DFT results

strontium oxide in P6$_3$/mmc, starting from the P63/mmc structure
functional: N12
energy relative to the rock-salt phase: 52.82 meV/atom

strontium telluride in P6$_3$/mmc
functional: r²SCAN
energy relative to the rock-salt phase: 63.38 meV/atom

titanium nitride in P6$_3$/mmc, initialized in the wurtzite phase
functional: RPA@r2SCAN
energy relative to the rock-salt phase: 181.3 meV/atom

BaO in F-43m
functional: rigid-ion Morse (force field)
energy relative to the rock-salt phase: 351.1 meV/atom

CsCl-type RbI in Pm-3m
functional: PET-OMAD-S (machine-learned potential)
energy relative to the rock-salt phase: 19.32 meV/atom